We ran r²SCAN+rVV10 on a surface Ir atom (bonded to 9 Ir, and to C of the adsorbate; 1.2 Å below the adsorbate-free surface's top heavy atom) beside intact adsorbed CH3 on Ir(111), with a quarter layer of O in fcc hollows (2×2) (coverage 0.98 per nm²) and found that its smallest bonded Ir–Ir distance is 2.72 Å, its longest Ir–Ir bond is 2.75 Å and its surface–adsorbate Ir–C bond length is 2.10 Å.